Calculated properties

## MgBe$_{13}$ in Fm$\bar{3}$c
r²SCAN results
elastic modulus c$_{11}$: 308 GPa
elastic modulus c$_{12}$: -0.7 GPa
elastic modulus c$_{44}$: 83.0 GPa

## Rb$_2$Ni$_2$PtSe$_4$ in Fmmm
r2SCAN with spin–orbit coupling results
spin-splitting energy ΔE (VB): 0.00 meV
k-linear spin-splitting coefficient of the valence band: 0.00 eV Å
spin-orbit-induced spin splitting in the conduction band: 0.00 meV
k-linear conduction-band spin-splitting coefficient: 0.00 eV Å

## CeSi2 in I41/amd
r²SCAN results
imaginary dielectric function ε$_2$ (interband only) at 3 eV: 15
imaginary dielectric function ε$_2$ (interband only) at 5 eV: 10

## C14H26N2O12Zn in P-1
r2SCAN with spin–orbit coupling results
spin-splitting energy ΔE (VB): 0.00 meV
k-linear spin-splitting coefficient of the valence band: 0.00 eV Å
spin-orbit-induced spin splitting in the conduction band: 0.00 meV
k-linear conduction-band spin-splitting coefficient: 0.00 eV Å

## Na$_2$CuZnF$_8$ in Cmmm
HSE06 results
calculated minimum direct band gap: 0.81 eV

## AgMnF4 in I4_1md
HSE06 results
calculated minimum direct band gap: 2.77 eV

## NaTlPuCl6 in P-31c
r2SCAN+rVV10 results
convex hull distance ΔE$_{hull}$: 21 meV atom⁻¹
cohesive energy: 3.61 eV/atom
volumetric mass density: 4.09 g cm⁻³
DFT+SOC formation energy: -1.931 eV/atom

## Nb2W4Si5 in Ibam
r²SCAN results
unscreened Drude plasma energy: 2.94 eV
minimum principal-axis bare plasma energy ħω_p,min: 1.98 eV
energy of the lowest plasmon mode: 22.21 eV
opaque-surface solar absorptance α$_{sol}$: 42 %
visible light transmittance of a 10 nm film: 23 %
width of the photon-energy range with hyperbolic dispersion: 0.00 eV

## MgTaRhIr in I$\bar{4}$m2
r²SCAN results
elastic modulus c$_{11}$: 317 GPa
elastic modulus c$_{12}$: 162 GPa
elastic modulus c$_{13}$: 181 GPa
elastic modulus c$_{33}$: 321 GPa
elastic modulus c$_{44}$: 118 GPa
elastic modulus c$_{66}$: 142 GPa

## Sc2ZrNi9 in R-3m
r²SCAN results
net magnetization: 0.11 μB/atom

## Rb2NaCeF8 in I-4m2
r²SCAN results
convex hull distance ΔE$_{hull}$: 98 meV atom⁻¹
cohesive energy: 4.26 eV/atom
volumetric mass density: 3.79 g cm⁻³

## Ba$_2$Au$_3$Sn in Pmm2
r²SCAN results
Ba 5p electron count per atom (filled states): 6.0
occupied Ba 5p band centre relative to E$_F$: -13.84 eV
Au 5d electron count per atom (filled states): 9.8
occupied Au 5d band centre relative to E$_F$: -4.41 eV
Sn 5s electron count per atom (filled states): 1.7
occupied Sn 5s band centre relative to E$_F$: -7.21 eV